Computed values

gadolinium disilicate in C2/m, #12, temperature: 300
functional: r²SCAN
τ_4ph⁻¹/τ_tot⁻¹ for heat-carrying modes (r2SCAN-BTE, T = 300 K): 16.3 %
phonon mean free path at 50% cumulative lattice thermal conductivity at 300 K (BTE, r2SCAN): 32.0 nm

MnBe2Te3 in Imm2, #44, temperature: 300
functional: r2SCAN+rVV10
τ_4ph⁻¹/τ_tot⁻¹ for heat-carrying modes (r2SCAN-BTE, T = 300 K): 10.8 %
phonon mean free path at 50% cumulative lattice thermal conductivity at 300 K (BTE, r2SCAN): 137.1 nm

ordered Ba0.25Sr0.75O in R-3, #148, temperature: 300
functional: r²SCAN
τ_4ph⁻¹/τ_tot⁻¹ for heat-carrying modes (r2SCAN-BTE, T = 300 K): 7.5 %
phonon mean free path at 50% cumulative lattice thermal conductivity at 300 K (BTE, r2SCAN): 70.0 nm

InC3Te in R-3m, #166, temperature: 300
functional: r2SCAN+rVV10
τ_4ph⁻¹/τ_tot⁻¹ for heat-carrying modes (r2SCAN-BTE, T = 300 K): 7.0 %
phonon mean free path at 50% cumulative lattice thermal conductivity at 300 K (BTE, r2SCAN): 143.2 nm

Pd2NiCu3O6 in Pmna, #53, temperature: 300
functional: r²SCAN
τ_4ph⁻¹/τ_tot⁻¹ for heat-carrying modes (r2SCAN-BTE, T = 300 K): 8.8 %
phonon mean free path at 50% cumulative lattice thermal conductivity at 300 K (BTE, r2SCAN): 177.7 nm
lattice thermal conductivity enhancement on isotopic purification at 300 K (r2SCAN): 5.4 %

Al4Mn5CdAs4Se6 in R3m, #160, temperature: 300
functional: r²SCAN
τ_4ph⁻¹/τ_tot⁻¹ for heat-carrying modes (r2SCAN-BTE, T = 300 K): 21.9 %
phonon mean free path at 50% cumulative lattice thermal conductivity at 300 K (BTE, r2SCAN): 44.3 nm

NiPb8Si6O21 in R-3c, #167, temperature: 300
functional: r²SCAN
τ_4ph⁻¹/τ_tot⁻¹ for heat-carrying modes (r2SCAN-BTE, T = 300 K): 20.0 %
phonon mean free path at 50% cumulative lattice thermal conductivity at 300 K (BTE, r2SCAN): 9.1 nm

Ta4Ir4Rb3CsO24 in Pmm2, #25, temperature: 300
functional: r²SCAN
τ_4ph⁻¹/τ_tot⁻¹ for heat-carrying modes (r2SCAN-BTE, T = 300 K): 14.4 %
phonon mean free path at 50% cumulative lattice thermal conductivity at 300 K (BTE, r2SCAN): 4.7 nm

Be2MgGd2Si2O10 in P21/c, #14, temperature: 300
functional: r²SCAN
τ_4ph⁻¹/τ_tot⁻¹ for heat-carrying modes (r2SCAN-BTE, T = 300 K): 3.4 %
phonon mean free path at 50% cumulative lattice thermal conductivity at 300 K (BTE, r2SCAN): 52.4 nm

MnGeO4 in Cmmm, temperature: 300
functional: r²SCAN
τ_4ph⁻¹/τ_tot⁻¹ for heat-carrying modes (r2SCAN-BTE, T = 300 K): 3.6 %
phonon mean free path at 50% cumulative lattice thermal conductivity at 300 K (BTE, r2SCAN): 72.7 nm
ratio of lattice thermal conductivity to coefficient of linear thermal expansion at 300 K (r2SCAN): 8.89 MW/m

spinel nickel orthogermanate, temperature: 300
functional: r²SCAN
τ_4ph⁻¹/τ_tot⁻¹ for heat-carrying modes (r2SCAN-BTE, T = 300 K): 2.8 %
phonon mean free path at 50% cumulative lattice thermal conductivity at 300 K (BTE, r2SCAN): 168.7 nm

VMg3Se4 in Pm-3m, #221, temperature: 300
functional: r2SCAN+rVV10
τ_4ph⁻¹/τ_tot⁻¹ for heat-carrying modes (r2SCAN-BTE, T = 300 K): 12.0 %
phonon mean free path at 50% cumulative lattice thermal conductivity at 300 K (BTE, r2SCAN): 209.6 nm

WTa2EuS6 in Amm2, #38, temperature: 300
functional: r²SCAN
τ_4ph⁻¹/τ_tot⁻¹ for heat-carrying modes (r2SCAN-BTE, T = 300 K): 6.8 %
phonon mean free path at 50% cumulative lattice thermal conductivity at 300 K (BTE, r2SCAN): 59.4 nm

Mn3Cu2S4 in Cc, #9, temperature: 300
functional: r²SCAN
τ_4ph⁻¹/τ_tot⁻¹ for heat-carrying modes (r2SCAN-BTE, T = 300 K): 17.9 %
phonon mean free path at 50% cumulative lattice thermal conductivity at 300 K (BTE, r2SCAN): 33.1 nm

Ta2Ca3O8 in I41/a, #88, temperature: 300
functional: r²SCAN
τ_4ph⁻¹/τ_tot⁻¹ for heat-carrying modes (r2SCAN-BTE, T = 300 K): 6.0 %
phonon mean free path at 50% cumulative lattice thermal conductivity at 300 K (BTE, r2SCAN): 18.1 nm

BaNi3O6 in C2/m, temperature: 300
functional: r²SCAN
τ_4ph⁻¹/τ_tot⁻¹ for heat-carrying modes (r2SCAN-BTE, T = 300 K): 7.0 %
phonon mean free path at 50% cumulative lattice thermal conductivity at 300 K (BTE, r2SCAN): 24.6 nm